Ti4ZrN4 (I4/m); HSEsol; D(E) averaged from about 0.2 eV below to about 0.2 eV above E_F 0.368 states/eV per atom
yttrium diboride (YB2) (Cmcm); PBEsol; D(E) averaged from about 0.2 eV below to about 0.2 eV above E_F 0.446 states/eV per atom; polarization-averaged intraband plasma energy 4.463 eV; orientationally averaged ρλ figure of merit 12.77 10⁻¹⁶ Ω m²
FeCo3Pt2 (P2/m); AM05; D(E) averaged from about 0.2 eV below to about 0.2 eV above E_F 1.125 states/eV per atom; spin polarization near the Fermi level -57.78 %; largest on-site spin moment 2.715 μB
Rh2PtCu3 (Amm2), sheared by +2.25% between the [100] and [010] axes; PBEsol; D(E) averaged from about 0.2 eV below to about 0.2 eV above E_F 1.165 states/eV per atom; strain energy 2.122 meV atom⁻¹; shear stress 2.392 GPa
Mg2CuSi2 (P4/mbm); mBEEF; D(E) averaged from about 0.2 eV below to about 0.2 eV above E_F 0.365 states/eV per atom
strontium digallide (SrGa2) (P6/mmm); HSE06; D(E) averaged from about 0.2 eV below to about 0.2 eV above E_F 0.353 states/eV per atom; mean Fermi velocity ⟨v_F⟩ 6.353 10⁵ m/s
Ta3ZrVN5 (P3m1); HISS; D(E) averaged from about 0.2 eV below to about 0.2 eV above E_F 0.155 states/eV per atom
RuCuAl (Cmcm); LDA; D(E) averaged from about 0.2 eV below to about 0.2 eV above E_F 0.815 states/eV per atom
LaPt3 (Pm-3m); PBEsol; D(E) averaged from about 0.2 eV below to about 0.2 eV above E_F 0.629 states/eV per atom; polarization-averaged intraband plasma energy 5.208 eV; orientationally averaged ρλ figure of merit 12.36 10⁻¹⁶ Ω m²
LiRu2Si (Fm-3m); WC; D(E) averaged from about 0.2 eV below to about 0.2 eV above E_F 0.954 states/eV per atom; mean Fermi velocity ⟨v_F⟩ 5.297 10⁵ m/s
MgAl5 (P-62m); HISS (remark: doubtful); D(E) averaged from about 0.2 eV below to about 0.2 eV above E_F 0.376 states/eV per atom
Hf3WCN3 (Amm2); r2SCAN+D3(BJ)-ATM; D(E) averaged from about 0.2 eV below to about 0.2 eV above E_F 0.293 states/eV per atom
nickel monoboride (NiB) (I41/amd); HSE06; D(E) averaged from about 0.2 eV below to about 0.2 eV above E_F 0.385 states/eV per atom
Ni2InAuSn2 (P-4m2), fixed Cu2InAuSn2 cell; HSE06; D(E) averaged from about 0.2 eV below to about 0.2 eV above E_F 0.436 states/eV per atom
TiNi5 (Cmmm); AM05; D(E) averaged from about 0.2 eV below to about 0.2 eV above E_F 1.049 states/eV per atom
NbCu2 (I4/mmm); WC; D(E) averaged from about 0.2 eV below to about 0.2 eV above E_F 0.780 states/eV per atom
Mg5PdAl (P4/mmm); HSE06; D(E) averaged from about 0.2 eV below to about 0.2 eV above E_F 0.279 states/eV per atom
CdI2-type titanium(IV) telluride; SCAN+rVV10; D(E) averaged from about 0.2 eV below to about 0.2 eV above E_F 0.432 states/eV per atom; mean Fermi velocity ⟨v_F⟩ 4.093 10⁵ m/s
TiTaNb2N4 (P4mm); r2SCAN+SOC; D(E) averaged from about 0.2 eV below to about 0.2 eV above E_F 0.431 states/eV per atom
V3C4 (Immm), fixed V3B4 cell; r2SCAN; D(E) averaged from about 0.2 eV below to about 0.2 eV above E_F 0.478 states/eV per atom
Y2CoRu3P4 (C222); PBEsol; D(E) averaged from about 0.2 eV below to about 0.2 eV above E_F 0.511 states/eV per atom
YTi2N3 (P-3m1); PBEsol; D(E) averaged from about 0.2 eV below to about 0.2 eV above E_F 0.338 states/eV per atom; G_Hill 163.5 GPa; Hill Young's modulus E_H 401.6 GPa; elastic constant C11 434.6 GPa; elastic constant C12 115.5 GPa; elastic constant C13 165.3 GPa
ScCu4In (F-43m), +2.4% strain along [001], no Poisson relaxation; BLYP; D(E) averaged from about 0.2 eV below to about 0.2 eV above E_F 0.155 states/eV per atom; strain energy 3.620 meV atom⁻¹; uniaxial stress σ (positive in tension) 3.063 GPa
MgAgCu2 (P4/mmm); LDA; D(E) averaged from about 0.2 eV below to about 0.2 eV above E_F 0.286 states/eV per atom; mean Fermi velocity ⟨v_F⟩ 10.94 10⁵ m/s
BaSrRhGe (R3m); optB88-vdW; D(E) averaged from about 0.2 eV below to about 0.2 eV above E_F 1.120 states/eV per atom; mean Fermi velocity ⟨v_F⟩ 1.928 10⁵ m/s
tetrataenite (NiFe), +1.5% biaxial strain parallel to (110), zero out-of-plane strain; HSE03; D(E) averaged from about 0.2 eV below to about 0.2 eV above E_F 0.385 states/eV per atom; spin polarization near the Fermi level -41.97 %; largest on-site spin moment 3.418 μB; strain energy 16.98 meV atom⁻¹; avg. in-plane stress (+ = tension) 3.616 GPa; vs measured: unstrained Fe0.5Ni0.5 (alloy, Fm-3m): ordered moment = 2.54 μB (single crystal, for Fe, 300 K, disordered, neutron scattering)
WNbGe2 (P-6m2); vdW-DF3-opt2; D(E) averaged from about 0.2 eV below to about 0.2 eV above E_F 0.570 states/eV per atom; mean Fermi velocity ⟨v_F⟩ 3.966 10⁵ m/s
iridium monoboride (IrB) (P63/mmc); MS2; D(E) averaged from about 0.2 eV below to about 0.2 eV above E_F 0.147 states/eV per atom
Heusler YAu2In (Fm-3m); PBEsol; D(E) averaged from about 0.2 eV below to about 0.2 eV above E_F 0.407 states/eV per atom; mean Fermi velocity ⟨v_F⟩ 8.392 10⁵ m/s
iron thiochromite (FeCr2S4) (C2/m), ε_biax = -2.4% in the (001) plane; OFR2; D(E) averaged from about 0.2 eV below to about 0.2 eV above E_F 0.616 states/eV per atom
Mg2Sc3Ag (P4/mmm); r2SCAN; D(E) averaged from about 0.2 eV below to about 0.2 eV above E_F 0.874 states/eV per atom; polarization-averaged intraband plasma energy 3.908 eV; basal-plane Drude plasma energy ħω_p 4.069 eV; Drude plasma energy ħω_p along the c axis 3.565 eV; orientationally averaged ρλ figure of merit 12.86 10⁻¹⁶ Ω m²; product of resistivity and electron mean free path in the ab plane 11.63 10⁻¹⁶ Ω m²
PdSe2F (C2221), uniaxially strained by +2% along [100]; LDA; D(E) averaged from about 0.2 eV below to about 0.2 eV above E_F 0.530 states/eV per atom